Simulation summary

[rev-vdW-DF2] clean Si(001)-(2×1) surface, band of the rock of SiH3 bonded to Ge (2 modes per cell) at the reacting site after the step SiH4(g) → SiH3* + H* (at neighbouring atoms of two dimers in one row (bare Ge and bare Ge)), slab model with a cell area of 2.4 nm² (remark: not checked against measurements; the product may have lower forms): IR band intensity per simulation cell (electric field along the surface normal) = 0.6 km/mol
[HSE06-D3(BJ) on r2SCAN+rVV10 geometries] one argon atom on suspended defect-free monolayer 1H-WSe₂ (remark: r2SCAN+rVV10 missed its lab check on the few such cases measured; bonds of the sheet break open; new bonds form within the sheet): energy at the minimum within the aperture relative to the separated gas and sheet = 9.82 eV
[rev-vdW-DF2] bilayer of GaSe-type Ga2SeTe (Se-Ga-Ga-Te from the bottom) on ZrSe2 in AbC BccB stacking, stacking written from the bottom layer up, anion sites capitalized, lattice mismatch fully accommodated by strain (remark: not checked against measurements; rough, as the gap is nearly or fully closed): potential step ΔV (upper minus lower vacuum) = 376.0 mV, rigid-layer shear mode frequency = 10.7 cm^-1, rigid-layer compressional mode frequency = 27.0 cm^-1
[LAK on r2SCAN geometries] amorphous In-Ga-Zn-O (In:Ga:Zn = 5:1:6), Zn atom (bonded to 4 O at 1.93 to 1.98 Å), defect-free, melt-quenched sample 7 (remark: such values missed their lab check; a learned potential made the glass): ⁶⁷Zn NMR quadrupolar coupling parameter C_Q = 17.5 MHz
[r2SCAN] Ta diffusion along the coincidence interface of Ru(0001) with Ta-terminated WC-type TaN(0001), commensurate 16:13 interface supercell, rotated 13.9°, TaN strained 2.2%/2.2% (remark: this method missed its lab check; an idealized interface; metastable, as the host can rebuild around the defect): solute segregation energy from the preferred site in bulk ruthenium (negative for binding) = -0.21 eV
[HSE06] alpha-Al2O3 [R-3c], Si on Al's site, net spin 0 μB at charge +1 and 1 μB at charge 0 (remark: one charge is never the lowest (negative U); from an extrapolated curve; such barriers missed their lab check, and real ones can be far lower): classical e⁻ capture barrier (CCD curve crossing, q_initial = +1) = 0.45 eV, ΔE_b for e⁻ capture (Marcus), initial charge state +1 = 0.43 eV
[HSE06] C-type yttrium oxide, Ge replacing Y paired with a vacancy on the O sublattice, most stable geometry for each charge state (remark: not checked against measurements): (−/+) defect level above the top of the valence band = 4.34 eV, pressure dependence of the (+1/-1) level above E_V, d(E_T − E_V)/dP = 27 meV/GPa, ∂(E_CBM − ε(+1/-1))/∂P = 2 meV/GPa
[HSE06] BN [F-43m], C on N's site next to a vacancy of N, in the lowest form on its migration path (remark: not checked against measurements): lowest principal value of the force dipole tensor at defect charge q = 0 (positive when it dilates the crystal) = 0.1 eV, median of the three elastic dipole tensor eigenvalues for the defect with charge 0 (positive when the crystal tends to expand) = 1.3 eV, elastic dipole tensor, max. principal value (q = 0, > 0 for expansion) = 4.6 eV
[binary-encounter-Bethe (BEB) theory on G0W0 levels//ωB97X-D3(BJ)] gaseous SnH2(SiH3), name: dihydrido(silyl)tin (remark: not checked against measurements): energy of the electron-impact ionisation cross-section maximum = 52 eV
[rev-vdW-DF2] adsorbed CH₃CH(CH₃)NH₂ on Co/Si-terminated CoSi₂(110): d(N_ads–Co_surf), shortest = 2.08 Å, maximum C–C bond distance in the adsorbate = 1.53 Å, C–N bond length in the adsorbate = 1.50 Å
[PBEsol ΔSCF on r2SCAN+rVV10 geometries] Si₀.₅Ge₀.₅(100) slab with one Si-bound OH and one Ge-bound H per dimer, alternating between the two sides of the row, C atom (in C4H10Al; bonded to 2 H, C and Al; one of 2 alike) of reacted AlEt3 (split into C4H11AlO (with OH from the slab, with no bond to the surface) and C2H5 (on Si)), areal coverage of 0.82 per square nanometer (remark: not checked against measurements; one random arrangement of the alloy; other products may be lower): C 1s core-level shift vs. C bonded to 2 H, C and Al in gas-phase Al(C2H5)3 = -0.82 eV
[ωB97M-V//ωB97X-D3(BJ)] gaseous Hf(SiH3)(NMe2)3, name: tris(dimethylamido)(silyl)hafnium (remark: not checked against measurements; the ion is at best metastable; a dipole-bound anion wouldn't show in this basis): adiabatic EA = -0.22 eV
[ωB97M-V//ωB97X-D3(BJ)] intermediate species in the vapor-phase ligand exchange of VCl₄ with AlI₃ producing VCl₃I and AlClI₂, doublet, with both the old and the new bonds, off the path (remark: not checked against measurements): enthalpy relative to the separated reactants at 298 K = -40.1 kJ mol⁻¹
[r2SCAN ΔSCF on HSE06 geometries] SiO₂ on polar GaN surfaces, O atom (bonded to 4 Ga at 1.97 to 2.19 Å; 0.2 Å from the defect's centre; 1.4 Å into the GaN from the interface at the Ga face (0001) of GaN) at an N vacancy (charge 0; spin moment 1 μB; 1.3 Å into the GaN from the interface at the Ga face (0001) of GaN) in a stack (remark: atoms' shifts narrowly missed their lab check; one small model of the interface; the mean of any spin-split line; atoms move off their sites; includes this model's interface dipole): oxygen 1s binding energy minus its average over the interior of the amorphous SiO₂ lacking the defect = -0.24 eV
[r2SCAN] V_O–S complex near the a-Al₂O₃/a-InGaZnO₄ interface, at a depth of 0.2 Å in amorphous InGaZnO₄ from interface 1 (remark: one site in one model; a lower structure may be missing; the passivant doesn't stay bonded at the defect; includes a wider rearrangement of the stack; an unsure charge correction; its depth differs with its charge; not checked against measurements): sulfur binding energy (positive when bound, relative to the free atom) for E_F at the top of the valence band of amorphous InGaZnO₄ = 7.13 eV, S binding energy with E_F at midgap of a-InGaZnO₄ (free-atom reference, positive = bound) = 4.11 eV
[r2SCAN] S diffusion along the Σ7 (21-30)[0001] symmetric tilt grain boundary in hcp Ru (remark: this method missed its lab check): diffusion activation energy along [0001], including any defect formation = 1.24 eV
[HSE06] monoclinic hafnium oxide [P2₁/c], C replacing O paired with W replacing Hf, charge -1, spin 1/2, on the O site with 4 Hf at a mean 2.20 Å, about C1 symmetry, nucleus: Hf with 6 O at 2.06 to 2.24 Å and 1 C at 2.29 Å, 3.53 Å from the atom with the most spin (remark: hardly checked against measurements for such a metal; the isotropic part lacks core polarization): ¹⁷⁷Hf isotropic hyperfine parameter a_iso = -8.89 MHz, ¹⁷⁷Hf anisotropic hyperfine parameter b (A∥ = a + 2b) = -0.95 MHz
[r2SCAN ΔSCF on r2SCAN+rVV10 geometries] (0001) surface of β-Si₃N₄ with NH₂ and NH coverages of 6.0 and 6.0 nm⁻², Si atom (in C4H13N2Si; bonded to H and 2 N, and to N of the surface) of the adsorbed product of the step N-SiH2(NEt2)* + NH2 → N-SiH(NH2)(NEt2)* + H (earlier: SiH2(NEt2)2 binds at N-H and loses NEt2 as HNEt2), areal coverage of 0.67 per square nanometer (remark: not checked against measurements; the product may have lower forms): Si 2p3/2 core-level shift (CLS) vs. gas-phase BDEAS Si bonded to 2 H and 2 N = -1.01 eV, initial-state part of the Si 2p3/2 shift (relative to Si bonded to 2 H and 2 N in gaseous SiH2(NEt2)2) = -0.16 eV, final-state (screening) part of the Si 2p3/2 shift (relative to Si bonded to 2 H and 2 N in gaseous SiH2(NEt2)2) = -0.85 eV
[LAK on r2SCAN geometries] CdTe (F-43m) with Al replacing 6.25% of the Cd atoms (9.0×10²⁰ cm⁻³), neutral dopants in a periodic supercell, lattice constants fixed at the undoped r2SCAN+rVV10 values, without SOC (remark: the same calculation in HSE06 missed its lab check): Burstein–Moss shift of the undoped host at the same electron concentration in the rigid-band approximation = 1.209 eV, optical mass m_opt of the unperturbed host bands filled to the same electron concentration = 0.363 m_e, rigid-band unscreened plasma energy of the pristine host at equal electron density = 1.85 eV
[r2SCAN+rVV10] 6-atom bismuth nucleus on the clean GaAs(110) surface, lowest-energy 3D or upright configuration: shortest intracluster Bi–Bi distance = 3.01 Å, minimum distance to surface Ga atoms = 2.69 Å, Bader net charge on the supported cluster (positive = electron-deficient) = 0.44 e, cluster net spin magnetic moment from Hirshfeld analysis = 0.0 μ_B, metal–support adhesion energy of the whole cluster, with the free cluster held in its adsorbed shape (positive if bound) = 6.50 eV
[HSE06] diamond-cubic germanium [Fd3̄m], In–vacancy pair, at the measured lattice, charge -2, spin 1/2, about C2h symmetry, nucleus: Ge with 4 Ge at 2.44 to 2.45 Å, 4.13 Å from the atom with the most spin, mean of 4 alike, the higher in isotropic coupling's size of 2 such (remark: probably depends on the cell's size; sensitive to the k-mesh; the isotropic part lacks core polarization): smallest-magnitude principal value of the ⁷³Ge hyperfine tensor = -2.12 MHz, ⁷³Ge principal hyperfine coupling constant of intermediate magnitude = -2.16 MHz, principal ⁷³Ge HFCC of greatest magnitude = -4.97 MHz
[PBEsol] substitutional S–V_Rh pair diffusion along the Σ3 (111)[11̄0] symmetric tilt grain boundary in CsCl-type RhAl (remark: not checked against measurements): segregation energy referenced to the identical defect in bulk RhAl (negative values favor segregation) = -1.79 eV
[PBEsol ΔSCF on HSE06 geometries] Al2O3 on Al0.25Ga0.75N(0001), Al atom (bonded to 3 N at 1.87 to 1.93 Å; 1.9 Å from the defect's centre; 3.5 Å into the Al0.25Ga0.75N from the interface at the Ga face (0001) of Al0.25Ga0.75N) at an N vacancy (charge 0; spin moment 1 μB; 4.0 Å into the Al0.25Ga0.75N from the interface at the Ga face (0001) of Al0.25Ga0.75N) in a stack (remark: atoms' shifts narrowly missed their lab check; one small model of the interface; the glass has partly ordered; the mean of any spin-split line; includes a move of the unpaired electrons, which photoemission may not show; the frozen core made Al's shifts 12% off in test molecules): E_B(Al 2p, with defect) − E_B(Al 2p, same atom without defect) = 0.07 eV
[HSE06 on r2SCAN+rVV10 geometries] polar orthorhombic (Pca21) HfO2 with Sc on 12.5% of the cation sites and W on 6.25% of the cation sites, stress-free, one quasi-random Hf26Sc4W2O64 cell, uniform polarization reversal through the tetragonal structure (remark: the tetragonal structure is distorted): calculated E_g (at the transition state) = 4.06 eV
[r2SCAN-D4/SMD//B3LYP-D4] the aqueous cleavage of the Si-N bond of Si(CH3)2(NH2)-NHSiH3 (a cluster model of SiCN) by H2F3⁻, 3 further explicit waters, etchant at 1 mol/L, an alternative to the lowest path found, associative path (remark: this method missed its lab check; ωB97M-V's Si-N barriers are far below those from measured etch rates): Δ‡G at 25 °C (greatest increase from the reactants or any preceding local minimum) = 50.3 kJ mol⁻¹
[LAK on r2SCAN geometries] amorphous In-Zn oxide (In:Zn = 1:1), In atom (bonded to 5 O at 2.08 to 2.26 Å), defect-free, quenched sample 6 (remark: such values missed their lab check, which had only other elements; a learned potential made the glass; the sign means little, as η is near 1): ¹¹⁵In nuclear quadrupole coupling constant (C_Q) = -140 MHz
[DD-PBE0 on HSE06 geometries] 2H-aluminum nitride, Ga replacing Al paired with Zn replacing Al, charge 0, spin 1/2, about Cs symmetry, nucleus: Ga with 4 N at 1.94 to 1.95 Å, part of the defect, 4.9 Å from the atom with the most spin: ⁶⁹Ga quadrupole coupling constant = 4.00 MHz, net spin within the atom's Voronoi cell = 0.003 electrons
[ωB97X-D3(BJ)] gas-phase SiHCl₃ activation by Rh(CH₂CHCH₂)(CO)₂ through oxidative addition to yield RhH(CH₂CHCH₂)(SiCl₃)(CO)₂ (remark: a species has a lower, rearranged form): distance in the product between the formerly bonded Si and H atoms = 2.34 Å, Mayer bond order (MBO) of the cleaved Si–H bond in the product = 0.11, distance between the newly bonded Rh and Si atoms in the product = 2.29 Å, MBO of the newly formed Rh–Si bond in the product = 0.89, distance between the newly bonded Rh and H atoms in the product = 1.57 Å, MBO of the newly formed Rh–H bond in the product = 0.79
[r2SCAN-D4/SMD//B3LYP-D4] attack by H₂O₂, with retention of its O–O bond, that ruptures the Sn–O bond of a Sn(OH)₃-OSn(OH)₃ cluster representing SnO₂ in aqueous medium, alternative path (not the lowest found) with the incoming ligand adding to the metal first, 3 extra explicit waters, 1 M etchant (remark: this method missed its lab check; rough, as a constrained structure stands in for a saddle; the metal has fewer neighbors than in many solids, so may react far more easily than its film; the metal may hold too few waters; ωB97M-V's barriers on metals are below measured ones; forms with a further bridge, which can be much lower, were left out): Δ‡G at 25 °C (greatest increase from the reactants or any preceding local minimum) = 45.4 kJ mol⁻¹
[HSE06] rock-salt magnesium oxide, Pd replacing Mg, μ_tot(q = +1) = 1 μB, μ_tot(q = 0) = 2 μB: mass-weighted structural difference ΔQ = (Σ m_i ΔR_i²)^½ between charge states +1 and 0 = 1.43 amu^½ Å, maximum ionic displacement between the +1 and 0 charge states = 0.15 Å
[PBEsol] Cu [Fm-3m], solute Co on the (111) surface, unreconstructed, with the A step (close-packed, with a square microfacet), on the vicinal (557) surface with terraces 12.4 Å wide, one Co per 7.6 Å of step, with Co as an adatom on the terrace, in an hcp hollow: Co site moment, m(Co) = 2.0 μ_B
[HSE06 ΔSCF on r2SCAN geometries] β-gallium oxide, Si replacing Ga paired with Zn replacing Ga, charge 0, on the Ga site with 4 O at 1.84 to 1.87 Å, atom: O with 1 Si at 1.62 Å, 1 Ga at 1.97 Å and 1 Zn at 1.99 Å, 1.6 Å from the defect (remark: such values missed their lab check): O 1s core-level shift relative to the same site in the perfect crystal = 0.21 eV, O 1s core-level shift with respect to the site-averaged pristine bulk value = 0.34 eV